First-principles data

Q: What does r²SCAN+rVV10 with HSE06 band edges give for SrHCl(001) (P4/nmm) deposited on InP(110) (F-43m), coincidence cell 2?
A: The valence offset (film less substrate) is -1.86 eV and the conduction offset (film less substrate) is 1.80 eV.